Calculated properties

formula	space group	case	functional	remark	result
amorphous 1:4:1 indium-gallium-zinc oxide	-	O atom (bonded to 3 Ga; 2.30 Å from the defect) at an O vacancy holding one H (charge -1; as H on metal; the missing O was bonded to 1 In and 2 Ga; nearest metals Ga at 1.5 Å, In at 1.6 Å, Ga at 2.3 Å, Ga at 3.3 Å and Zn at 3.6 Å)	HSE06 on r²SCAN geometries	such values missed their lab check; a learned potential made the glass; metals trap two of the electrons, and in HSE06 such forms are almost never as stable as charge +1	C_Q(¹⁷O) 7.35 MHz
gas-phase dissociative electron attachment e⁻ + Rh(Me-amd)(C2H4)2 → Rh(Me-amd)(C2H4)⁻ + C2H4	-	Me-amd: N,N'-dimethylacetamidinato	ωB97M-V//ωB97X-D3(BJ)	not checked against measurements	thermochemical threshold Eth(0 K) 0.71 eV
a-HfO₂/a-Al₂O₃ interface with a nearby oxygen vacancy	-	1.9 Å into the amorphous Al2O3 from interface 1, total charge 0, reaction: the O vacancy + H2 → 2 H on its cations	r²SCAN	one path at one site in one model; only H's modes are counted; not checked against measurements	ΔZPE of the forward barrier for H -0.073 eV; zero-point correction to the forward migration or reaction barrier for ²H -0.051 eV; zero-point contribution to the barrier of the back reaction with hydrogen -0.097 eV; ΔZPE of the reverse barrier with deuterium -0.069 eV; zero-point energy correction to the reaction energy, with hydrogen 0.025 eV; change in reaction energy due to zero-point energy, deuterated 0.018 eV
amorphous InGaZnO₄ with a low mass density of 5.24 g cm⁻³	-	Zn atom (neighbours O at 1.98, 1.98, 2.01 and 2.09 Å; nearest metal Zn at 2.80 Å; 4.44 Å from the defect) at interstitial H (charge 0; as H on metal; nearest metals Zn at 1.7 Å, In at 2.2 Å, Zn at 2.5 Å, Ga at 2.8 Å and In at 3.1 Å)	r²SCAN	a learned potential made the glass; the structure isn't a minimum in HSE06; the isotropic part lacks core polarization; this form is never the stable one in HSE06	Fermi contact term a_iso for ⁶⁷Zn -3.7 MHz; smallest-magnitude ⁶⁷Zn A-tensor principal component -0.6 MHz; zinc-67 principal hyperfine parameter A of intermediate magnitude -4.9 MHz; largest-magnitude ⁶⁷Zn A-tensor principal component -5.7 MHz
zircon-type HfSiO₄	-	point defect P_{Si}, charge 0, spin 1/2, about C2 symmetry, nucleus: P with 4 O at 1.60 to 1.68 Å, part of the defect and with the most spin	r²SCAN on HSE06 geometries	this charge is never the stable one	spin density integrated over the atom's Voronoi cell 0.478 electrons
α-Si₃N₄	-	point defect Hf_{Si}, Wyckoff position 6c, coordinated by 4 N at an average distance of 1.74 Å	r²SCAN	-	dNN(Hf–N) at q = 0 1.98 Å; off-center displacement of Hf (charge state 0) 0.14 Å; dNN(Hf–N) at q = -1 1.98 Å; off-center displacement of Hf (charge state -1) 0.29 Å; dNN(Hf–N) at q = -2 2.03 Å; off-center displacement of Hf (charge state -2) 0.25 Å
rock-salt MgO	-	point defect P_{O}, in the q = -1 charge state	r²SCAN + T-matrix	not checked against measurements; the defect's scattering is probably a little low; a weak resonance can come from the cell's size	resonance frequency for phonon scattering 5.9 THz
amorphous 1:1:4 indium-gallium-zinc oxide	-	12 Ga atoms, melt-quench model no. 4, without defects	r²SCAN	such values missed their lab check; a learned potential made the glass	mean absolute ⁷¹Ga quadrupolar coupling constant C_Q over all sites 15.5 MHz
adsorbed Co(CH₂CHCH)(CO)₃ on CoSi(100) (mixed Co/Si termination, 14.1 Si/nm² preadsorbed)	-	slab cell with a surface area of 1.56 nm²	r²SCAN+rVV10//rev-vdW-DF2	the same calculation in rev-vdW-DF2 missed its lab check on clean surfaces; the surface itself rearranges; an adsorbed state may be short-lived; the slab's lower magnetic state isn't used	formation energy taking Co(s), CH₄(g), H₂O(g) and H₂(g) as the reference states 9.24 eV; adsorption energy relative to that on the clean surface (positive = destabilized) 1.19 eV
Bi substitutional at the Te site of freestanding single-layer 2H-MoTe₂	-	-	r²SCAN+rVV10	not checked against measurements	E_f^0 referenced to solid bismuth and solid tellurium 1.54 eV
clean (-111) face of HfO₂ in the monoclinic phase	-	surface O atom (bonded to 2 Hf, and to Zn of the adsorbate; level with the adsorbate-free surface's top heavy atom) beside intact adsorbed ZnEt2, coverage 0.76 × 10¹⁴ cm⁻²	r²SCAN+rVV10	-	distance from O to its nearest bonded Hf neighbour 1.99 Å; O-Hf bond length (max) 2.05 Å; surface–adsorbate O–Zn bond length 2.07 Å
hexagonal Ru	P6₃/mmc, No. 194	Cl at a vacancy trap site, vacancies in thermal equilibrium, HCl and H₂ partial pressures of 1 bar each, neglecting compound formation	PBEsol on rescaled r²SCAN geometries	not checked against measurements	log₁₀ ceq (dissolved Cl atoms per host atom, T = 100 °C) -63.6; log₁₀ ceq (dissolved Cl atoms per host atom, T = 400 °C) -37.3; log₁₀ ceq (dissolved Cl atoms per host atom, T = 800 °C) -25.0
ThCr2Si2-type Rh₂BaAs₂	-	r2SCAN lattice parameters and atomic positions	r²SCAN	-	average Fermi velocity 4.99 ×10⁵ m/s
hydroxylated m-ZrO₂(-111) surface (4.5 bridging OH/nm²)	-	reaction Hf(NMe2)4 → Hf(NMe2)3* + NMe2* (Hf(NMe2)4 = tetrakis(dimethylamido)hafnium), 1.33 nm² surface unit cell, gas-phase pressure of 10 Pa	transition-state theory on ωB97M-V//r²SCAN+rVV10	r2SCAN+rVV10 missed its lab check on sticking probabilities; includes a rearrangement of the surface; with estimated vibrations	decadic logarithm of the rate coefficient in s⁻¹ for reaction out of the adsorbed state at 250 °C -1.0
tetragonal perovskite TiBaO₃	-	point defect As_{O}, Wyckoff 1b site, 2-fold coordinated by Ti, mean neighbour distance 2.05 Å	r²SCAN	the perfect host is probably unstable at 0 K; this charge state isn't settled	Bader charge of the As atom in charge state +1 -0.33 e
splitting of SiCl(OH)₂-Cl at the Si-Cl bond by F⁻ under aqueous conditions	-	3 added explicit waters, c(etchant) = 1 mol/L, along the associative path	DLPNO-CCSD(T)/CBS//B3LYP-D4 plus ωB97M-V/SMD solvation	this method missed its lab check	ΔG‡ at 25 °C (maximum rise in G from the reactants or any prior minimum) 35.3 kJ/mol; log10 of the pseudo-first-order Eyring rate constant per bond in s⁻¹ at 25 °C and 1 mol/L etchant 6.6